Simulation summary

Calculations on a Ga vacancy with added 2 H near the interface of amorphous SiO2 on amorphous InGaZnO4 (model 2) (2.4 Å deep in a-InGaZnO4, measured from interface 1) with TASK (remark: one site in one model; a metastable level in HSE06; the defect moves or rebonds away from this site; includes a wider rearrangement of the stack; the same calculation in HSE06 missed its lab check) yield an E_t − E_v (+3/+2), a-InGaZnO4 of 0.47 eV, an E_t − E_v (+2/+1), a-InGaZnO4 of 0.31 eV and an E_t − E_v (+1/0), a-InGaZnO4 of 0.87 eV. Calculations on Ga-site Fe with added H close to the a-Al2O3/a-InGaZnO4 interface (2.3 Å deep in a-InGaZnO4, measured from interface 1) with hybrid DFT (HSE06) (remark: one site in one model; the glass itself may hold the carrier; this method missed its lab check) yield an E_t − E_v (+2/+1), a-InGaZnO4 of 0.94 eV.